Compound	Space group	System	Functional	Remark	Result
ScOs2	Fd-3m, no. 227	-	DFT-LDA	-	density of states within about 0.2 eV of the Fermi level 0.947 states/eV per atom; shear modulus (Hill average) 51.99 GPa; Young's modulus (Hill average) 146.4 GPa; elastic constant C11 290.7 GPa; elastic constant C12 250.0 GPa; elastic constant C44 95.51 GPa
TaOsAgO6	P312, no. 149	-	MACE-MPA-0 (machine-learned potential)	-	bulk modulus 60 GPa
Fe4Ni2GaPb	P-4m2, no. 115	-	DFT (PBEsol)	-	density of states within about 0.2 eV of the Fermi level 0.730 states/eV per atom; spin polarisation near the Fermi level -32.14 %; largest spin moment on one atom 2.651 μB
V2Fe3Ni4	C2/m, no. 12	-	DFT (PBEsol)	doubtful	net moment 0.63 μB/atom
HfFe4Al	F-43m	spins parallel	DFT-LDA	-	net moment 0.91 μB/atom
C16H22Br6F2N2Sn	P-1, no. 2	-	optB86b-vdW	doubtful: it includes the strain energy of another functional's geometry	energy of formation -0.33 eV/atom
NaLi2MoO4	I-42m, no. 121	-	DFT-LDA	-	net moment 0.12 μB/atom
Fe2NiB	I-4, no. 82	under uniaxial strain of +1% in the [001] direction, other dimensions fixed	DFT (PBEsol)	-	density of states within about 0.4 eV of the Fermi level 0.928 states/eV per atom; spin polarisation near the Fermi level -19.78 %; largest spin moment on one atom 1.909 μB; energy relative to the unstrained cell 1.282 meV/atom; uniaxial stress, positive in tension 4.107 GPa
CoCu2Al4	C2/m, no. 12	-	r2SCAN meta-GGA	-	volume 13.2 Å³/atom
Li2MgCdN2	R3m, no. 160	-	PET-OMat-S (machine-learned potential)	-	shear modulus (Hill average) 52.61 GPa; Young's modulus (Hill average) 132.8 GPa; elastic constant C11 157.6 GPa; elastic constant C12 42.40 GPa; elastic constant C13 76.60 GPa; elastic constant C33 132.9 GPa
InPtAu6	I4/mmm, no. 139	-	MACE-MPA-0 (machine-learned potential)	without LO-TO splitting	top optical phonon 134 cm-1
Ta2MoAl7Co	Cm, no. 8	-	DFT (PBEsol)	-	density of states within about 0.4 eV of the Fermi level 0.433 states/eV per atom; shear modulus (Hill average) 80.94 GPa; Young's modulus (Hill average) 205.6 GPa; Poisson's ratio (Hill average) 0.270; longitudinal speed of sound in a polycrystal 6.007 km/s; transverse speed of sound in a polycrystal 3.371 km/s
C18H8N4O2	C2/m, no. 12	1.5 GPa	SG4	-	hole mass (harmonic mean over directions) 1.741 m_e
C7H9NO2S	P1, no. 1	(100)-plane biaxial strain: +0.75%	rVV10	doubtful: the cell isn't fully relaxed	hole mass (harmonic mean over directions) 3.360 m_e; energy relative to the unstrained cell 0.043 meV/atom; mean in-plane stress, positive in tension 0.137 GPa
Pt3Nb2S8	P-3m1	-	r2SCAN+D3(BJ)	-	density 5.316 g/cm³; mean distance to the nearest neighbour 2.286 Å; lattice constant a 7.224 Å; lattice constant c 7.102 Å; mean distance from the Pt site to its 4 nearest neighbours 2.371 Å
K2ZnCdAs2	P-4m2, no. 115	-	PET-OMat-S (machine-learned potential)	-	lowest optical phonon at the zone centre (negative if imaginary) 39.27 cm⁻¹